DFT results

At the r2SCAN+rVV10 level, a rearranged form of fluorinated β-Ga2O3(010), with terminal F and bridging F, after adsorbing 1.5 HF per nm² (1.37 nm² cell) (remark: a rebuilt layer, which a real surface needn't reach) shows a mean Bader charge (added H bonded to 1 O) of 0.68 e and a mean H-O bond length (added H bonded to 1 O) of 0.982 Å.
At the r2SCAN+rVV10 level, the clean Cu(111) surface after uptake of 1.5 Cl atoms/nm² (0.66 nm² slab cell) shows a mean Bader charge (added Cl bonded to 3 Cu, in an fcc hollow) of -0.55 e and a mean Cl-Cu bond length (added Cl bonded to 3 Cu, in an fcc hollow) of 2.354 Å.
At the r2SCAN+rVV10 level, initially bare AlN(10-10), after adsorbing 3.2 HF per nm² (0.93 nm² cell) shows a mean Bader charge (added F bonded to 1 Al) of -0.89 e and a mean F-Al bond length (added F bonded to 1 Al) of 1.669 Å.
According to r2SCAN+rVV10, hydroxylated α-Al2O3(0001) (15.3 nm⁻² bridging OH) with 0.7 nm⁻² adsorbed HCl (1.37 nm² slab cell) has a mean Bader charge (added H bonded to 1 O) of 0.60 e and a mean H-O bond length (added H bonded to 1 O) of 1.064 Å.